Simulation summary

Q: What does HSE06 give for hexagonal Ti₂Cd (space group P6₃/mmc, #194)?
A: The density of states within about 0.2 eV of the Fermi level is 0.352 states/eV per atom, the spin polarisation near the Fermi level is 28.76 % and the largest spin moment on one atom is 1.374 μB.

Task: estimate the r²SCAN+SOC result for CaScSeS (space group R3m).
Answer: density of states within about 0.2 eV of the Fermi level 0.452 states/eV per atom and mean Fermi velocity 4.732 10⁵ m/s